Calculated properties

Within hybrid DFT (HSE06), Mo substituting for Ti in rutile (titania) (charge +1, spin 1/2, about Cs symmetry, nucleus: Ti with 6 O at 1.91 to 2.02 Å, 2.99 Å from the atom with the most spin, mean of 2 alike) (remark: not checked against measurements; its structure isn't quite that of the measured centre) is found to have a CQ(⁴⁷Ti) of -18.9 MHz and a quadrupole asymmetry parameter of 0.62.